Task: estimate the r2SCAN result for a Ga atom (neighbours O at 1.84, 1.85, 1.86 and 1.95 Å; nearest metal Ga at 2.95 Å; 2.09 Å from the defect) at an O vacancy (charge +1; the missing O was bonded to 4 Ga; nearest metals Ga at 1.7 Å, Ga at 2.1 Å, Ga at 2.2 Å, Ga at 2.3 Å and Ga at 3.3 Å) in amorphous Ga2O3 (remark: a learned potential made the glass; this form is never the stable one in HSE06).
Answer: integrated s spin density within the atom's PAW sphere 0.006 electrons, n_p↑ − n_p↓ within the atomic PAW sphere 0.009 electrons and d-projected spin population within the atomic PAW sphere 0.008 electrons

Task: estimate the HSE06 on r2SCAN geometries result for an O atom (neighbours Ga at 1.84 Å (which has 4 O), Ga at 1.85 Å (3 O), Zn at 1.97 Å (4 O); 2.59 Å from the defect) at an O vacancy (charge +1; the missing O was bonded to 2 Ga and 1 Zn; nearest metals Ga at 1.8 Å, Zn at 2.4 Å, Ga at 3.0 Å, Ga at 3.1 Å and Ga at 3.2 Å) in amorphous Ga-Zn-O with Ga:Zn = 2:1 (remark: a learned potential made the glass; this form is never the stable one in HSE06).
Answer: integrated s spin density within the atom's PAW sphere 0.007 electrons and n_p↑ − n_p↓ within the atomic PAW sphere 0.057 electrons

Q: What does r2SCAN give for an In atom (neighbours O at 2.08, 2.12, 2.24, 2.26, 2.27 and 2.35 Å; nearest metal In at 2.89 Å; 5.55 Å from the defect) at an O vacancy holding one H (charge 0; as H on metal; the missing O was bonded to 2 In and 1 Zn; nearest metals In at 1.8 Å, Zn at 2.0 Å, In at 2.2 Å, In at 3.5 Å and Ga at 3.5 Å) in amorphous In-Ga-Zn oxide (In:Ga:Zn = 4:2:3) (remark: a learned potential made the glass; it may ionize in a larger cell; this form is never the stable one in HSE06)?
A: The integrated s spin density within the atom's PAW sphere is 0.002 electrons, the n_p↑ − n_p↓ within the atomic PAW sphere is 0.002 electrons and the d-projected spin population within the atomic PAW sphere is 0.001 electrons.

Q: What does r2SCAN give for an In atom (neighbours O at 2.10, 2.13, 2.15, 2.23, 2.26 and 2.40 Å; nearest metal Zn at 3.07 Å; 4.02 Å from the defect) at an O vacancy holding one H (charge 0; as H on metal; the missing O was bonded to 1 In, 1 Ga and 1 Zn; nearest metals Ga at 1.6 Å, In at 1.8 Å, Ga at 2.6 Å, Ga at 3.5 Å and Ga at 3.6 Å) in non-crystalline InGaZnO4 (remark: a learned potential made the glass; the structure isn't a minimum in HSE06; this form is never the stable one in HSE06)?
A: The integrated s spin density within the atom's PAW sphere is 0.002 electrons, the n_p↑ − n_p↓ within the atomic PAW sphere is 0.002 electrons and the d-projected spin population within the atomic PAW sphere is 0.001 electrons.

Task: estimate the HSE06 on r2SCAN geometries result for an In atom (neighbours O at 2.14, 2.15, 2.18, 2.22 and 2.48 Å; nearest metal Zn at 2.90 Å; 5.97 Å from the defect) at an O vacancy holding one H (charge 0; as H on metal; the missing O was bonded to 3 In and 1 Zn; nearest metals Zn at 1.6 Å, In at 2.1 Å, In at 2.2 Å, In at 3.6 Å and In at 3.6 Å) in amorphous indium gallium zinc oxide with an atomic ratio of In:Ga:Zn = 4:1:1 (remark: a learned potential made the glass; this form is never the stable one in HSE06).
Answer: integrated s spin density within the atom's PAW sphere 0.019 electrons, n_p↑ − n_p↓ within the atomic PAW sphere 0.022 electrons and d-projected spin population within the atomic PAW sphere 0.012 electrons

Task: estimate the LAK on r2SCAN geometries result for an O atom (neighbours Ga at 1.84 Å (which has 4 O), Zn at 1.92 Å (4 O), In at 2.06 Å (5 O); 2.42 Å from the defect) at interstitial H (charge 0; as H on metal; nearest metals Zn at 1.8 Å, Ga at 2.5 Å, Ga at 2.9 Å, Ga at 3.0 Å and Ga at 3.1 Å) in amorphous indium gallium zinc oxide with an atomic ratio of In:Ga:Zn = 1:2:1 (remark: a learned potential made the glass; this form is never the stable one in HSE06).
Answer: integrated s spin density within the atom's PAW sphere 0.005 electrons and n_p↑ − n_p↓ within the atomic PAW sphere 0.064 electrons

Q: What does LAK on r2SCAN geometries give for an In atom (neighbours O at 2.05, 2.08 and 2.20 Å; nearest metal Zn at 3.00 Å; 1.89 Å from the defect) with the most spin in its sphere at an O vacancy (charge +1; the missing O was bonded to 2 In and 2 Zn; nearest metals In at 1.9 Å, Zn at 2.1 Å, In at 2.4 Å, Zn at 2.5 Å and Zn at 3.5 Å) in amorphous indium gallium zinc oxide with an atomic ratio of In:Ga:Zn = 2:1:3 (remark: a learned potential made the glass; this form is never the stable one in HSE06)?
A: The integrated s spin density within the atom's PAW sphere is 0.106 electrons, the n_p↑ − n_p↓ within the atomic PAW sphere is 0.093 electrons and the d-projected spin population within the atomic PAW sphere is 0.002 electrons.

Q: What does HSE06 on r2SCAN geometries give for a Zn atom (neighbours O at 1.92, 1.96, 2.05 and 2.11 Å; H at 2.23 Å; nearest metal Zn at 2.97 Å; 2.23 Å from the defect) at interstitial H (charge 0; as H on metal; nearest metals Zn at 1.7 Å, Zn at 2.2 Å, Zn at 2.6 Å, In at 2.6 Å and Zn at 2.6 Å) in amorphous In-Zn oxide (In:Zn = 1:5) (remark: a learned potential made the glass; this form is never the stable one in HSE06)?
A: The integrated s spin density within the atom's PAW sphere is -0.005 electrons, the n_p↑ − n_p↓ within the atomic PAW sphere is -0.003 electrons and the d-projected spin population within the atomic PAW sphere is 0.008 electrons.

Task: estimate the LAK on r2SCAN geometries result for a Ga atom (neighbours O at 1.83, 1.84 and 1.88 Å; nearest metal In at 3.14 Å; 1.79 Å from the defect) with the most spin in its sphere at an O vacancy (charge +1; the missing O was bonded to 2 In and 1 Ga; nearest metals Ga at 1.8 Å, In at 2.1 Å, In at 2.7 Å, In at 2.9 Å and In at 3.7 Å) in amorphous In-Ga oxide (In:Ga = 3:1) (remark: a learned potential made the glass; this form is never the stable one in HSE06).
Answer: integrated s spin density within the atom's PAW sphere 0.095 electrons, n_p↑ − n_p↓ within the atomic PAW sphere 0.102 electrons and d-projected spin population within the atomic PAW sphere 0.005 electrons

Q: What does r2SCAN give for a Zn atom (neighbours O at 1.92, 1.96, 1.99 and 2.04 Å; nearest metal Zn at 2.62 Å; 2.15 Å from the defect) at an O vacancy (charge +1; the missing O was bonded to 1 In and 3 Zn; nearest metals In at 1.9 Å, Zn at 2.2 Å, Zn at 2.5 Å, Zn at 2.5 Å and In at 3.3 Å) in amorphous In-Zn-O with In:Zn = 1:3 (remark: a learned potential made the glass; it may ionize in a larger cell; this form is never the stable one in HSE06)?
A: The integrated s spin density within the atom's PAW sphere is 0.002 electrons, the n_p↑ − n_p↓ within the atomic PAW sphere is 0.003 electrons and the d-projected spin population within the atomic PAW sphere is 0.010 electrons.

Task: estimate the LAK on r2SCAN geometries result for an O atom (neighbours Ga at 1.78 Å (which has 3 O), Ga at 1.91 Å (4 O), Ga at 2.11 Å (5 O); 2.77 Å from the defect) at an O vacancy holding two H (charge +1; as H2; the missing O was bonded to 1 In and 2 Ga; nearest metals Ga at 1.9 Å, Ga at 2.2 Å, In at 2.4 Å, Ga at 3.3 Å and Ga at 3.6 Å) in amorphous In-Ga oxide (In:Ga = 1:5) (remark: a learned potential made the glass; this form is never the stable one in HSE06).
Answer: integrated s spin density within the atom's PAW sphere 0.002 electrons and n_p↑ − n_p↓ within the atomic PAW sphere 0.030 electrons

Q: What does LAK on r2SCAN geometries give for an In atom (neighbours O at 2.06, 2.08, 2.14, 2.22 and 2.25 Å; nearest metal Zn at 2.97 Å; 4.18 Å from the defect) at an O vacancy (charge +1; the missing O was bonded to 1 In and 2 Zn; nearest metals Zn at 1.9 Å, Zn at 1.9 Å, In at 2.1 Å, Zn at 3.3 Å and Zn at 3.4 Å) in amorphous In-Zn-O with In:Zn = 1:2 (remark: a learned potential made the glass; this form is never the stable one in HSE06)?
A: The integrated s spin density within the atom's PAW sphere is 0.000 electrons, the n_p↑ − n_p↓ within the atomic PAW sphere is 0.000 electrons and the d-projected spin population within the atomic PAW sphere is 0.000 electrons.

Q: What does LAK on r2SCAN geometries give for an In atom (neighbours O at 2.08, 2.12, 2.19, 2.21, 2.37 and 2.61 Å; nearest metal Zn at 2.96 Å; 5.15 Å from the defect) at an O vacancy (charge +1; the missing O was bonded to 3 In and 1 Zn; nearest metals In at 2.1 Å, In at 2.5 Å, Zn at 2.6 Å, In at 2.9 Å and Zn at 3.4 Å) in amorphous In-Zn-O with In:Zn = 1:1 (remark: a learned potential made the glass; it may ionize in a larger cell; this form is never the stable one in HSE06)?
A: The integrated s spin density within the atom's PAW sphere is 0.006 electrons, the n_p↑ − n_p↓ within the atomic PAW sphere is 0.004 electrons and the d-projected spin population within the atomic PAW sphere is 0.001 electrons.

Q: What does r2SCAN give for an O atom (neighbours Ga at 1.86 Å (which has 4 O), Ga at 1.91 Å (3 O), Ga at 1.92 Å (4 O); 3.04 Å from the defect) at an O vacancy (charge +1; the missing O was bonded to 1 Ga and 3 Zn; nearest metals Ga at 1.8 Å, Zn at 2.1 Å, Zn at 2.7 Å, Ga at 2.8 Å and Zn at 3.1 Å) in amorphous Ga-Zn-O with Ga:Zn = 1:1 (remark: a learned potential made the glass; this form is never the stable one in HSE06)?
A: The integrated s spin density within the atom's PAW sphere is 0.007 electrons and the n_p↑ − n_p↓ within the atomic PAW sphere is 0.038 electrons.

Q: What does LAK on r2SCAN geometries give for an O atom (neighbours Ga at 1.89 Å (which has 3 O), In at 2.12 Å (5 O), In at 2.31 Å (5 O), In at 2.38 Å (6 O); 3.38 Å from the defect) at an O vacancy (charge +1; the missing O was bonded to 3 Ga; nearest metals Ga at 1.8 Å, Ga at 2.0 Å, Ga at 2.2 Å, In at 3.3 Å and Ga at 3.4 Å) in amorphous In-Ga-O with In:Ga = 1:2 (remark: a learned potential made the glass; this form is never the stable one in HSE06)?
A: The integrated s spin density within the atom's PAW sphere is 0.006 electrons and the n_p↑ − n_p↓ within the atomic PAW sphere is 0.076 electrons.

Task: estimate the r2SCAN result for an In atom (neighbours O at 2.01, 2.06, 2.08 and 2.09 Å; nearest metal Ga at 3.20 Å; 2.88 Å from the defect) at interstitial H (charge 0; as H on metal; nearest metals Zn at 1.7 Å, Ga at 2.0 Å, In at 2.9 Å, In at 3.0 Å and Ga at 3.2 Å) in amorphous indium gallium zinc oxide with an atomic ratio of In:Ga:Zn = 2:1:2 (remark: a learned potential made the glass; the structure isn't a minimum in HSE06; this form is never the stable one in HSE06).
Answer: integrated s spin density within the atom's PAW sphere -0.001 electrons, n_p↑ − n_p↓ within the atomic PAW sphere -0.001 electrons and d-projected spin population within the atomic PAW sphere 0.000 electrons

Q: What does LAK on r2SCAN geometries give for an O atom (neighbours Ga at 1.88 Å (which has 4 O), Zn at 1.96 Å (4 O), In at 2.22 Å (6 O), In at 2.33 Å (5 O); 4.13 Å from the defect) at an O vacancy holding one H (charge 0; as H on metal; the missing O was bonded to 2 In, 1 Ga and 1 Zn; nearest metals Zn at 1.9 Å, Ga at 2.0 Å, In at 2.1 Å, In at 2.2 Å and Ga at 3.7 Å) in amorphous indium gallium zinc oxide with an atomic ratio of In:Ga:Zn = 3:1:2 (remark: a learned potential made the glass; it may ionize in a larger cell; this form is never the stable one in HSE06)?
A: The integrated s spin density within the atom's PAW sphere is 0.006 electrons and the n_p↑ − n_p↓ within the atomic PAW sphere is 0.037 electrons.

Task: estimate the LAK on r2SCAN geometries result for a Zn atom (neighbours O at 1.97, 1.98, 1.98 and 2.01 Å; H at 1.72 Å; nearest metal Zn at 2.80 Å; 1.72 Å from the defect) at interstitial H (charge 0; as H on metal; nearest metals Zn at 1.7 Å, In at 2.3 Å, Zn at 2.4 Å, Zn at 2.6 Å and In at 3.2 Å) in amorphous In-Zn-O with In:Zn = 2:1 (remark: a learned potential made the glass; the structure isn't a minimum in HSE06; this form is never the stable one in HSE06).
Answer: integrated s spin density within the atom's PAW sphere -0.015 electrons, n_p↑ − n_p↓ within the atomic PAW sphere -0.012 electrons and d-projected spin population within the atomic PAW sphere 0.113 electrons

Q: What does HSE06 on r2SCAN geometries give for a Zn atom (neighbours O at 1.88, 1.92 and 1.97 Å; nearest metal In at 3.00 Å; 2.42 Å from the defect) at an O vacancy (charge +1; the missing O was bonded to 1 In and 2 Zn; nearest metals Zn at 1.9 Å, In at 2.0 Å, Zn at 2.4 Å, Zn at 2.8 Å and In at 3.4 Å) in amorphous indium gallium zinc oxide with an atomic ratio of In:Ga:Zn = 1:1:2 (remark: a learned potential made the glass; this form is never the stable one in HSE06)?
A: The integrated s spin density within the atom's PAW sphere is 0.005 electrons, the n_p↑ − n_p↓ within the atomic PAW sphere is 0.007 electrons and the d-projected spin population within the atomic PAW sphere is 0.006 electrons.

Task: estimate the HSE06 on r2SCAN geometries result for a Ga atom (neighbours O at 1.82, 1.85, 1.90 and 1.92 Å; nearest metal Zn at 2.82 Å; 4.59 Å from the defect) at an O vacancy holding one H (charge 0; as H on metal; the missing O was bonded to 4 Zn; nearest metals Zn at 1.9 Å, Zn at 1.9 Å, Zn at 1.9 Å, Zn at 2.7 Å and Zn at 2.9 Å) in amorphous Ga-Zn-O with Ga:Zn = 1:5 (remark: a learned potential made the glass; it may ionize in a larger cell; this form is never the stable one in HSE06).
Answer: integrated s spin density within the atom's PAW sphere 0.002 electrons, n_p↑ − n_p↓ within the atomic PAW sphere 0.002 electrons and d-projected spin population within the atomic PAW sphere 0.000 electrons

Q: What does HSE06 on r2SCAN geometries give for an O atom (neighbours Ga at 1.78 Å (which has 3 O), Ga at 1.90 Å (5 O), In at 2.35 Å (5 O); 3.76 Å from the defect) at an O vacancy holding one H (charge 0; as H on metal; the missing O was bonded to 1 In, 1 Ga and 1 Zn; nearest metals Zn at 1.9 Å, In at 2.2 Å, Ga at 2.9 Å, Zn at 3.3 Å and Zn at 3.7 Å) in amorphous indium gallium zinc oxide with an atomic ratio of In:Ga:Zn = 1:3:2 (remark: a learned potential made the glass; this form is never the stable one in HSE06)?
A: The integrated s spin density within the atom's PAW sphere is 0.002 electrons and the n_p↑ − n_p↓ within the atomic PAW sphere is 0.050 electrons.

Q: What does LAK on r2SCAN geometries give for a Ga atom (neighbours O at 1.85, 1.86 and 1.91 Å; H at 1.58 Å; nearest metal In at 2.99 Å; 1.58 Å from the defect) at an O vacancy holding two H (charge +1; as one H on metal and a hydroxyl; the missing O was bonded to 2 In and 1 Ga; nearest metals Ga at 1.9 Å, In at 2.4 Å, In at 2.5 Å, Zn at 3.2 Å and Zn at 3.7 Å) in amorphous indium gallium zinc oxide with an atomic ratio of In:Ga:Zn = 5:1:6 (remark: a learned potential made the glass; this form is never the stable one in HSE06)?
A: The integrated s spin density within the atom's PAW sphere is 0.013 electrons, the n_p↑ − n_p↓ within the atomic PAW sphere is 0.016 electrons and the d-projected spin population within the atomic PAW sphere is 0.002 electrons.

Q: What does r2SCAN give for an O atom (neighbours Ga at 1.86 Å (which has 5 O), Ga at 1.96 Å (5 O), Zn at 2.00 Å (5 O); 2.21 Å from the defect) at an O vacancy holding one H (charge 0; as H on metal; the missing O was bonded to 2 Ga; nearest metals Ga at 1.8 Å, Ga at 2.5 Å, Zn at 2.7 Å, Ga at 2.8 Å and Zn at 3.0 Å) in amorphous indium gallium zinc oxide with an atomic ratio of In:Ga:Zn = 1:4:1 (remark: a learned potential made the glass; this form is never the stable one in HSE06)?
A: The integrated s spin density within the atom's PAW sphere is 0.008 electrons and the n_p↑ − n_p↓ within the atomic PAW sphere is 0.119 electrons.

Task: estimate the LAK on r2SCAN geometries result for an In atom (neighbours O at 2.11, 2.16, 2.25, 2.26, 2.35 and 2.36 Å; nearest metal In at 3.04 Å; 4.06 Å from the defect) at an O vacancy (charge +1; the missing O was bonded to 3 In; nearest metals In at 2.1 Å, In at 2.1 Å, In at 2.1 Å, Ga at 3.5 Å and In at 3.8 Å) in amorphous indium gallium zinc oxide with an atomic ratio of In:Ga:Zn = 3:1:1 (remark: a learned potential made the glass; this form is never the stable one in HSE06).
Answer: integrated s spin density within the atom's PAW sphere 0.002 electrons, n_p↑ − n_p↓ within the atomic PAW sphere 0.001 electrons and d-projected spin population within the atomic PAW sphere 0.000 electrons